Simulation summary

HSE06 predicts that a N atom occupying an O lattice site in baddeleyite-type HfO2 (at the O site with 3 Hf neighbors (average distance 2.08 Å), spin moment 1 μB in the 0 charge state and 0 μB in the -1 charge state, with the -1 charge state in a metastable structure) (remark: one charge is never the lowest (negative U); such energies were too low in their lab check) has a vertical emission energy for radiative capture of an electron by the defect in charge state 0 of 2.38 eV and a vertical optical transition energy for electron ionization at q = -1 of 4.72 eV.
HSE06 gives Fe at a substitutional site in diamond (C) (net magnetization 0 μB (q = 0), 1 μB (q = -1)) (remark: such energies were too low in their lab check) a vertical emission energy for radiative capture of an electron by the defect in charge state 0 of 1.09 eV, a vertical optical transition energy for electron ionization at q = -1 of 1.57 eV, a vertical emission energy for radiative hole capture at charge state -1 of 3.72 eV and a Franck-Condon photoionization energy for hole release from charge 0 of 4.21 eV.
HSE06 gives Re on Zr's site in monoclinic ZrO2 in P21/c (net spin 0 μB at charge +3 and 1 μB at charge +2) (remark: such energies were too low in their lab check) a vertical emission energy for radiative capture of an electron by the defect in charge state +3 of 2.90 eV and a vertical optical transition energy for electron ionization at q = +2 of 4.71 eV.
HISS predicts that Be on Si's site in diamond cubic Si in Fd-3m (net spin 1 μB at charge -1 and 0 μB at charge -2) (remark: such values missed their lab check) has a vertical emission energy for radiative capture of an electron by the defect in charge state -1 of 0.57 eV, a vertical optical transition energy for electron ionization at q = -2 of 1.02 eV, a vertical emission energy for radiative hole capture at charge state -2 of 0.40 eV and a Franck-Condon photoionization energy for hole release from charge -1 of 0.85 eV.
HISS gives a Ge atom occupying a N lattice site in beta-Si3N4 (on N bonded to 3 Si at 1.73 Å on average, magnetization 0 μB per cell at charge +1 and 1 μB per cell at charge 0) (remark: one charge is never the lowest (negative U); such values missed their lab check) a vertical emission energy for radiative capture of an electron by the defect in charge state +1 of 1.11 eV, a vertical optical transition energy for electron ionization at q = 0 of 3.73 eV, a vertical emission energy for radiative hole capture at charge state 0 of 2.89 eV and a Franck-Condon photoionization energy for hole release from charge +1 of 5.52 eV.
r²SCAN predicts that a vanadium atom occupying a Si lattice site in low quartz (SiO2) (net magnetization 0 μB (q = +1), 1 μB (q = 0)) (remark: such energies were too low in their lab check) has a vertical emission energy for radiative capture of an electron by the defect in charge state +1 of 2.94 eV, a vertical optical transition energy for electron ionization at q = 0 of 5.23 eV, a vertical emission energy for radiative hole capture at charge state 0 of 1.38 eV and a Franck-Condon photoionization energy for hole release from charge +1 of 3.67 eV.
HSE06 gives N on O's site in beta-Ga2O3 in C2/m (on the O site with 3 Ga neighbours at a mean 1.87 Å, net spin 1 μB at charge 0 and 0 μB at charge -1, in a metastable form at charge -1) (remark: the host also self-traps holes; such energies were too low in their lab check) a vertical emission energy for radiative hole capture at charge state -1 of 1.88 eV and a Franck-Condon photoionization energy for hole release from charge 0 of 4.08 eV.
HSE06 predicts that a N vacancy defect in wurtzite AlN in P63mc, No. 186 (net magnetization 1 μB (q = +2), 0 μB (q = +1)) (remark: such energies were too low in their lab check) has a vertical emission energy for radiative capture of an electron by the defect in charge state +2 of 3.42 eV and a Franck-Condon photoionization energy for hole release from charge +2 of 2.17 eV.